DFT results

Task: estimate the r2SCAN-D4//ωB97X-D3(BJ) result for the gas-phase dissociative ionization e⁻ + Mo(EtCp)(CO)2(NO) → Mo(EtCp)(CO)(NO)⁺ + CO + 2 e⁻ (remark: not checked against measurements; the double hybrid and the other functionals disagree).
Answer: thermochemical threshold at 0 K 9.18 eV

Task: estimate the PBE0-D3(BJ) on r2SCAN+rVV10 geometries result for the reaction Mg-O + HF → Mg-F + H-O of one molecule with one Mg-O bond in MgSiO3 in non-crystalline form (at one representative 2.03 Å Mg–O bond, attacked Mg coordinated by 5 O, leaving O by 1 Si and 2 Mg at 121° and 124° to that bond) (remark: a learned potential made the glass).
Answer: calculated supercell bandgap at the Γ point prior to insertion of the molecule 6.20 eV

Q: What does PBE0-D3(BJ)//ωB97X-D3(BJ) give for the gas-phase dissociative electron attachment e⁻ + Se(NCO)2 → Se(NCO) + NCO⁻ (remark: not checked against measurements)?
A: The thermochemical threshold at 0 K is -0.93 eV.

Q: What does HSE06 (partly with r2SCAN force constants) + T-matrix and Boltzmann transport give for an Al_{Zr} center in monoclinic zirconium oxide (-1 charge state, 1 × 10²⁰ defects per cm³, excluding scattering by free carriers, isotropic average) (remark: the same calculation in r2SCAN missed its lab check on dopants that give free carriers; the defect's scattering is probably a little low; the host's anharmonic force constants fit less well than usual)?
A: The phonon heat conductivity at a temperature of 200 K is 14.6 W/(m·K), the phonon heat conductivity at a temperature of 400 K is 7.46 W/(m·K) and the phonon heat conductivity at a temperature of 600 K is 5.29 W/(m·K).

Task: estimate the optB88-vdW//r2SCAN+rVV10 result for the reaction O-H* + HfCl4 → O-HfCl3* + HCl at a full inhibitor layer of aniline (bound by aniline + OH* → C6H6N* + H2O; 4.3 per nm²), less one molecule per cell, on amorphous InGaZnO4 with 6.9 OH per nm² (1.16 nm² cell) (remark: not checked against measurements; from a constrained structure, not a true saddle; one patch of a glass that a learned potential made; the slab has a lower form).
Answer: transition-state level, with the zero of energy at the separated reactants -0.39 eV, ETS − EIS, with the adsorbed state as initial state (IS) 0.93 eV and transition-state energy difference between the inhibited and uninhibited surfaces (inhibited − uninhibited, each at its best site) 1.27 eV

Task: estimate the PBEsol on HSE06 geometries result for a vacancy of C in C (Fd-3m) (charge -2, spin 1, about C3v symmetry, nucleus: C with 3 C at 1.49 to 1.50 Å, with the most spin, mean of 3 alike) (remark: not a gapped ground state in this method).
Answer: isotropic ¹³C hyperfine coupling constant 98.8 MHz, ¹³C anisotropic hyperfine parameter b (A∥ = a + 2b) 22.0 MHz and N↑ − N↓ in the atom's Voronoi cell 0.422 electrons

Task: estimate the DD-RSH-CAM result for a B_{Y} center in YAl3N4 (Cm, #8) (alloy with an ordered atomic arrangement) (remark: a charge may not be stable).
Answer: emission FWHM at 300 K for electron capture in charge state +1 0.61 eV

Task: estimate the harmonic transition-state theory on RPBE//rev-vdW-DF2 result for the surface reaction acac(ads) + O(ads) → CH3C(O)CC(CH3)O(ads) + OH(ads) on Mo(110) (acac: acetylacetonate).
Answer: log10 k_fwd (s⁻¹ per site, unit coverages) at 200 °C -3.1, log10 k_fwd (s⁻¹ per site, unit coverages) at 300 °C -0.2, log10 k_fwd (s⁻¹ per site, unit coverages) at 400 °C 1.8 and common logarithm of the rate constant of the back reaction in s⁻¹ per site, at 300 °C and unit coverages 3.6

Q: What does HSE give for an O vacancy near the interface of SiO2 on the polar faces of 4H-SiC (4.0 Å into a-SiO2 from interface 1, SiO2/4H-SiC(0001) (Si face), 2 Si neighbors) (remark: one site in one model; one charge is only metastable; a nearby site is lower; a lower state of another sort isn't counted; this method missed its lab check)?
A: The E(+2/+1) − EV in terms of the 4H-SiC valence band edge is -0.19 eV, the ε(+2/+1) relative to the conduction band minimum of 4H-SiC, measured downward is 3.33 eV, the E(+2/+1) − EV, with EV of amorphous SiO2 is 2.14 eV, the energy from the +2/+1 transition level up to the amorphous SiO2 CBM is 5.33 eV, the E(+2/0) − EV in terms of the 4H-SiC valence band edge is -0.21 eV and the ε(+2/0) relative to the conduction band minimum of 4H-SiC, measured downward is 3.35 eV.

Task: estimate the rev-vdW-DF2//r2SCAN+rVV10 result for the reaction [C2H5O]* + Mo(NtBu)2(NMe2)2 → NMe2* + [C2H5O]Mo(NtBu)2(NMe2) (Mo(NtBu)2(NMe2)2 = bis(tert-butylimido)bis(dimethylamido)molybdenum) at a full inhibitor layer of ethanol (bound by EtOH → C2H5O* + ½ H2; 6.7 per nm²) on pristine (100) surface of TiN (1.78 nm² of surface per supercell) (remark: not checked against measurements; from a constrained structure, not a true saddle).
Answer: transition-state level, with the zero of energy at the separated reactants 4.62 eV and ETS − EIS, with the adsorbed state as initial state (IS) 5.17 eV

Task: estimate the PBEsol on rescaled r2SCAN geometries result for a free-standing 0.76 nm thick (110) film of copper (Fm-3m, #225) (6 monolayers) (remark: this method missed its lab check on elements' work functions).
Answer: work function 4.55 eV

Task: estimate the CCSD(T)//ωB97X-D3(BJ) result for gaseous CF2Cl2 (name: dichlorodifluoromethane) (remark: not checked against measurements).
Answer: AEA to a markedly elongated anion structure 0.58 eV and VDE at the anion's greatly elongated equilibrium geometry 2.83 eV

Task: estimate the GGA-PBEsol result for diffusion of the O vacancy in bulk corundum Al2O3 (q = +2 e) (remark: not checked against measurements; no finite-size charge correction).
Answer: migration energy barrier 1.85 eV

Task: estimate the CCSD(T)//ωB97X-D3(BJ) result for the dissociative attachment process e + BClBr → Cl + BBr⁻ in the gas phase (remark: not checked against measurements).
Answer: thermochemical threshold at 0 K 3.23 eV

Task: estimate the B2GP-PLYP-D3(BJ)//ωB97X-D3(BJ) result for the gas-phase dissociative electron attachment e⁻ + AlMeCl2 → AlCl2 + CH3⁻ (remark: not checked against measurements).
Answer: thermochemical threshold at 0 K 3.54 eV

Q: What does r2SCAN-D4//ωB97X-D3(BJ) give for the gas-phase dissociative ionization e⁻ + MoCp(allyl)(CO)2 → Mo(allyl)(CO)2 + Cp⁺ + 2 e⁻ (remark: not checked against measurements; a ground state's spin is unsure)?
A: The thermochemical threshold at 0 K is 12.79 eV.